Crystal & System & Method & Remark & Solution energy relative to corundum and monoclinic HfO$_2$ [eV per Al] \\
\hline
substrate-free HfO$_2$ film with a thickness of 6 cation layers, cut parallel to the (001) plane of the polar Pca21 crystal & P along [001], 1×2 supercell, 2 each of OH⁻ on the (+) polar surface and H⁺ on the (−) polar surface, Hf-site doping with 2 Al plus 1 O vacancy per 52 Å² supercell, Al in cation layer 1 counted from the (+) surface & one-shot HSE06 on r²SCAN+rVV10 orbitals and geometries & not checked against measurements; includes a lasting rearrangement of the host & 0.253 \\